formula; case; method; remark; result
bare W(110); "reaction W(CO)6 → W(CO)5* + CO* at a full inhibitor layer of butanethiol (bound by BuSH → C4H9S* + ½ H2; 6.1 per nm²), 1.48 nm² cell, gas at 10 Pa"; transition-state theory on r²SCAN+rVV10; "not checked against measurements; from a constrained structure, not a true saddle; other bonds change too; the inhibitors move aside, over an unknown barrier; the top may be a constrained point on the way into the layer; with estimated vibrations"; "log₁₀ of the Arrhenius prefactor for the surface reaction starting from the adsorbed state, in s⁻¹, at 250 °C 9.1; base-10 logarithm of the unimolecular rate constant from the adsorbed state in s⁻¹ at 250 °C -41.3"
clean TiN (100) facet; "reaction [C2H5S]* + Mo(CO)6 → [C2H5S]Mo(CO)5* + CO at a full inhibitor layer of ethanethiol (bound by EtSH → C2H5S* + ½ H2; 5.0 per nm²), less one molecule per cell,, 1.78 nm² cell, gas at 10 Pa"; transition-state theory on r²SCAN+rVV10; "not checked against measurements; with estimated vibrations"; "Arrhenius activation energy E_a with the adsorbed state as initial state, T = 250 °C 1.10 eV; log₁₀ of the Arrhenius prefactor for the surface reaction starting from the adsorbed state, in s⁻¹, at 250 °C 13.1; base-10 logarithm of the unimolecular rate constant from the adsorbed state in s⁻¹ at 250 °C 2.5; log10 of the reaction probability at 250 °C -9.4"